Simulation summary

formula & case & theory & remark & result \\
\hline
formation of Hacac* and Pt(acac)* from Pt(acac)2* and H* on Pt(111) & Hacac: acetylacetone (enol), acac: acetylacetonate & harmonic transition-state theory on rev-vdW-DF2 & this method missed its lab check on barriers; the saddle is only one stage's, and another may be higher; DFT didn't follow the whole path & log10 of the forward rate constant in s⁻¹ (200 °C, per site at unit coverages) -1.5; log10 of the forward rate constant in s⁻¹ (300 °C, per site at unit coverages) 0.9; log10 of the forward rate constant in s⁻¹ (400 °C, per site at unit coverages) 2.6; log10 of the backward rate constant in s⁻¹ (300 °C, per site at unit coverages) 2.1 \\
Ir–acac bond scission in Ir(acac)(CO)2* yielding Ir(CO)2* + acac* on Ir(111) precovered by 5.0 O per nm² & 1.61 nm² cell, acac: acetylacetonate & harmonic transition-state theory on optB88-vdW//rev-vdW-DF2 & the same calculation in rev-vdW-DF2 missed its lab check on clean surfaces' barriers; only an estimate, as no saddle converged; may be too fast, as any rise to the separated fragments isn't counted & log10 of the forward rate constant in s⁻¹ (200 °C) 2.5; log10 of the forward rate constant in s⁻¹ (300 °C) 4.4; log10 of the forward rate constant in s⁻¹ (400 °C) 5.8; log10 of the reaction probability per collision from the gas (300 °C, if the layer doesn't block it) 0.0 \\
reaction cyclo[C(CH3)(CHC(CH3)(O))OSi]* → SiOC(CH3)(CHC(CH3)(O))* on Rh(100) & - & harmonic transition-state theory on RPBE//rev-vdW-DF2 & further bonds break past the saddle & log10 of the forward rate constant in s⁻¹ (200 °C) -1.0; log10 of the forward rate constant in s⁻¹ (300 °C) 1.5; log10 of the forward rate constant in s⁻¹ (400 °C) 3.2; log10 of the backward rate constant in s⁻¹ (300 °C) 3.9 \\
surface reaction ZrF4* + AlH3* → AlH3F* + ZrF3* on Al-terminated D0_23-ZrAl3(110) & - & harmonic transition-state theory on RPBE//rev-vdW-DF2 & - & log10 of the forward rate constant in s⁻¹ (200 °C, per site at unit coverages) 0.3; log10 of the forward rate constant in s⁻¹ (300 °C, per site at unit coverages) 2.6; log10 of the forward rate constant in s⁻¹ (400 °C, per site at unit coverages) 4.2; log10 of the backward rate constant in s⁻¹ (300 °C, per site at unit coverages) 9.1 \\
N2O* → N2* + O* on Ru(0001) already carrying 2.9 × 10¹⁴ CH2CHCH2/cm² & 1.02 nm² cell & harmonic transition-state theory on rev-vdW-DF2 & this method missed its lab check on clean surfaces' barriers & log10 of the forward rate constant in s⁻¹ (200 °C) 11.8; log10 of the forward rate constant in s⁻¹ (300 °C) 12.1; log10 of the forward rate constant in s⁻¹ (400 °C) 12.3; log10 of the backward rate constant in s⁻¹ (300 °C, per site at unit coverages) -11.0; log10 of the reaction probability per collision from the gas (300 °C, if the layer doesn't block it) 0.0 \\
Ta(CH3)3Cl2* → Ta(CH3)3Cl* + Cl* on Al3Ta(110), Al-terminated, 3.6 CH3CH(CH2)CH3 nm⁻² precoverage & 1.4 nm² cell & harmonic transition-state theory on rev-vdW-DF2 & this method missed its lab check on clean surfaces' barriers; the barrier may be too high, as the path starts above the reactants' lowest state; the saddle has no imaginary mode on a rigid slab; the layer rearranges into a higher form than its reference, and a lower one may exist; may be too fast, as any rise to the separated fragments isn't counted & log10 of the forward rate constant in s⁻¹ (200 °C) 3.0; log10 of the forward rate constant in s⁻¹ (300 °C) 4.8; log10 of the forward rate constant in s⁻¹ (400 °C) 6.1; log10 of the reaction probability per collision from the gas (300 °C, if the layer doesn't block it) -9.2 \\
RuCl4* → RuCl3* + Cl* on RuAl(100), Al-terminated, 4.7 C2H5 nm⁻² precoverage & 1.07 nm² cell & harmonic transition-state theory on r2SCAN+rVV10//rev-vdW-DF2 & the same calculation in rev-vdW-DF2 missed its lab check on clean surfaces' barriers; the layer rearranges into a higher form than its reference, and a lower one may exist; the barrier may be too high, as the path starts above the reactants' lowest state; may be too fast, as any rise to the separated fragments isn't counted; may be bound too weakly, as this method favours another spin & log10 of the forward rate constant in s⁻¹ (200 °C) 5.6; log10 of the forward rate constant in s⁻¹ (300 °C) 7.0; log10 of the forward rate constant in s⁻¹ (400 °C) 8.0 \\
elementary step BH2OC(CH3)(CHC(CH3)(O))(ads) → acac(ads) + BH2(ads) on the Co(0001) surface & acac: acetylacetonate & harmonic transition-state theory on r2SCAN+rVV10//rev-vdW-DF2 & the same calculation in rev-vdW-DF2 missed its lab check on barriers; a lower, chelated state may have been missed & log10 of the forward rate constant in s⁻¹ (200 °C) 4.1; log10 of the forward rate constant in s⁻¹ (300 °C) 5.7; log10 of the forward rate constant in s⁻¹ (400 °C) 6.9 \\
the reaction Al(iPr-amd)(CH3)2* → Al(iPr-amd)(CH3)* + CH3* on Al/Cu-terminated θ-CuAl2(101) & iPr-amd: N,N'-diisopropylacetamidinate & harmonic transition-state theory on optB88-vdW//rev-vdW-DF2 & the same calculation in rev-vdW-DF2 missed its lab check on barriers; an earlier saddle may be higher; no saddle was found on the path & log10 of the forward rate constant in s⁻¹ (200 °C) 9.5; log10 of the forward rate constant in s⁻¹ (300 °C) 10.2; log10 of the forward rate constant in s⁻¹ (400 °C) 10.7; log10 of the backward rate constant in s⁻¹ (300 °C, per site at unit coverages) 5.4; log10 of the reaction probability per collision from the gas (300 °C) -0.6 \\
the reaction NH3* + I* → NH2* + HI* on Co/Si-terminated CoSi2(110) & - & harmonic transition-state theory on RPBE//rev-vdW-DF2 & - & log10 of the forward rate constant in s⁻¹ (200 °C, per site at unit coverages) -1.7; log10 of the forward rate constant in s⁻¹ (300 °C, per site at unit coverages) 0.7; log10 of the forward rate constant in s⁻¹ (400 °C, per site at unit coverages) 2.4; log10 of the backward rate constant in s⁻¹ (300 °C, per site at unit coverages) 8.4 \\
elementary step MoO2Br2* → MoOBr2* + O* on Br-covered Mo(321) with 6.3 preadsorbed Br atoms per nm² & 1.11 nm² cell & harmonic transition-state theory on r2SCAN+rVV10//rev-vdW-DF2 & the same calculation in rev-vdW-DF2 missed its lab check on clean surfaces' barriers; the layer rearranges into a higher form than its reference, and a lower one may exist; may be too fast, as any rise to the separated fragments isn't counted & log10 of the forward rate constant in s⁻¹ (200 °C) 6.2; log10 of the forward rate constant in s⁻¹ (300 °C) 7.2; log10 of the forward rate constant in s⁻¹ (400 °C) 8.0; log10 of the reaction probability per collision from the gas (300 °C, if the layer doesn't block it) 0.0 \\
the reaction Ti(CH3CH(CH3)O)* → TiO* + CH3CHCH3* on N/Ti-terminated TiN(100) & - & harmonic transition-state theory on rev-vdW-DF2 & this method missed its lab check on barriers & log10 of the forward rate constant in s⁻¹ (200 °C) 5.3; log10 of the forward rate constant in s⁻¹ (300 °C) 6.8; log10 of the forward rate constant in s⁻¹ (400 °C) 7.9; log10 of the backward rate constant in s⁻¹ (300 °C, per site at unit coverages) 0.6 \\